Simulation summary

| Compound | Symmetry | Theory | Remark | Result |
|---|---|---|---|---|
| GdBiO3 | Cm | r2SCAN and HSE06 | signs depend on the cell's orientation | piezo constant e11 -0.98 C/m²; piezo constant e12 0.14 C/m²; piezo constant e13 -0.05 C/m²; piezo constant e15 0.08 C/m²; piezo constant e24 0.51 C/m²; piezo constant e26 -0.45 C/m² |
| tetragonal SrSiAs₂ | No. 122 | r2SCAN+rVV10 and r2SCAN | signs depend on the cell's orientation | piezo constant e14 0.33 C/m²; piezo constant e36 1.71 C/m² |
| Ag2HgSiTe2Se2 | C2 | r2SCAN+rVV10 and r2SCAN | signs depend on the cell's orientation | piezo constant e34 0.58 C/m²; piezo constant e36 -0.44 C/m² |
| monoclinic CuGaSeS | No. 9 | DFT-r2SCAN | signs depend on the cell's orientation | piezo constant e11 -0.12 C/m²; piezo constant e12 -0.04 C/m²; piezo constant e13 -0.05 C/m²; piezo constant e15 -0.03 C/m²; piezo constant e24 0.03 C/m²; piezo constant e26 0.02 C/m² |
| monoclinic indium(III) nitrate (In(NO₃)₃) | No. 9 | DFT-r2SCAN | signs depend on the cell's orientation | piezo constant e31 0.31 C/m²; piezo constant e32 0.12 C/m²; piezo constant e33 0.17 C/m²; piezo constant e35 0.11 C/m² |
| layered perovskite Ca₃Ti₂O₇ | - | DFT-r2SCAN | signs depend on the cell's orientation | piezo constant e15 -0.05 C/m²; piezo constant e24 3.56 C/m²; piezo constant e31 -0.21 C/m²; piezo constant e32 1.96 C/m²; piezo constant e33 4.41 C/m² |
| monoclinic YInGeS₄ | No. 4 | r2SCAN+rVV10 and r2SCAN | signs depend on the cell's orientation | piezo constant e14 0.14 C/m²; piezo constant e16 0.12 C/m²; piezo constant e21 -0.18 C/m²; piezo constant e22 -0.67 C/m²; piezo constant e23 -0.26 C/m²; piezo constant e25 0.15 C/m² |
| trigonal SrPdTeO₆ | No. 149 | DFT-r2SCAN | signs depend on the cell's orientation | piezo constant e14 -0.02 C/m²; piezo constant e22 -0.30 C/m² |
| tetragonal CrVAsO₆ | No. 102 | r2SCAN+U and HSE06 | signs depend on the cell's orientation | piezo constant e15 -0.49 C/m²; piezo constant e31 -0.19 C/m²; piezo constant e33 0.41 C/m² |
| hexagonal Eu₄OBr₆ | No. 186 | r2SCAN+rVV10 and HSE06 | signs depend on the cell's orientation | piezo constant e15 0.02 C/m²; piezo constant e31 0.05 C/m²; piezo constant e33 -0.17 C/m² |
| defect chalcopyrite cadmium indium telluride | No. 82 | r2SCAN+rVV10 and r2SCAN | signs depend on the cell's orientation | piezo constant e14 0.15 C/m²; piezo constant e15 0.03 C/m²; piezo constant e31 0.03 C/m²; piezo constant e36 0.18 C/m² |
| GaSeS | P1 | r2SCAN+rVV10 and r2SCAN | signs depend on the cell's orientation | piezo constant e31 0.11 C/m²; piezo constant e32 0.37 C/m²; piezo constant e33 0.23 C/m²; piezo constant e34 -0.14 C/m²; piezo constant e35 -0.04 C/m²; piezo constant e36 0.09 C/m² |
| hexagonal Mg₂Sn₃O₈ | No. 186 | DFT-r2SCAN | signs depend on the cell's orientation | piezo constant e15 -0.05 C/m²; piezo constant e31 0.10 C/m²; piezo constant e33 -0.60 C/m² |
| Zn2SiO5 | Imm2 | DFT-r2SCAN | signs depend on the cell's orientation | piezo constant e15 -0.17 C/m²; piezo constant e24 -0.10 C/m²; piezo constant e31 -0.14 C/m²; piezo constant e32 -0.43 C/m²; piezo constant e33 0.42 C/m² |
| Zr2Pt2AlSb | I-42d | DFT-r2SCAN | signs depend on the cell's orientation | piezo constant e14 -0.22 C/m²; piezo constant e36 -0.18 C/m² |
| chlorosodalite (Na₄Al₃Si₃O₁₂Cl) | - | DFT-r2SCAN | signs depend on the cell's orientation | piezo constant e14 0.24 C/m² |